At the r²SCAN+rVV10 level, Cl on S's site near the interface of amorphous HfO2 on monolayer MoS2 (interface 1, 1.3 Å deep in the monolayer MoS<sub>2</sub>) (remark: one site in one model; includes a wider rearrangement of the stack; a broken-symmetry spin state; its depth differs with its charge; the same calculation in HSE06 missed its lab check) shows an E<sub>t</sub> − E<sub>V</sub> (+1/-2, ML MoS<sub>2</sub>) of 1.43 eV and an E<sub>t</sub> − E<sub>V</sub> (0/-2, ML MoS<sub>2</sub>) of 1.42 eV.